{"formula": "the reaction Co(iPr-amd)2(g) + Al(CH3CH(CH2)CH3)3(g) → CoAl(s) + 3 CH3C(CH2)CH3(g) + 10/3 CH3CCH(g) + 2 CH3CN(g) + 2 HCN(g) + 47/6 H2(g)", "case": "iPr-amd: N,N'-diisopropylacetamidinate", "xc": "rev-vdW-DF2", "remark": "this method missed its lab check, putting depositions too far uphill", "electronic energy of reaction [eV]": 14.95, "ΔrG at 200 °C, pi = 1 bar for every gas [eV]": 0.92, "ΔrG at 300 °C, pi = 1 bar for every gas [eV]": -1.49, "ΔrG at 400 °C, pi = 1 bar for every gas [eV]": -3.92}